Computed values

reaction Ru(cod)(CO)3(g) + 19 H2O(g) → Ru(s) + 11 CO2(g) + 25 H2(g), cod: 1,5-cyclooctadiene / r2SCAN+rVV10//rev-vdW-DF2 (remark: this method missed its lab check, putting depositions too far uphill) / reaction energy (electronic) 9.92 eV / reaction free energy at 200 °C with each gas at 1 bar -2.80 eV / reaction free energy at 300 °C with each gas at 1 bar -4.52 eV / reaction free energy at 400 °C with each gas at 1 bar -6.31 eV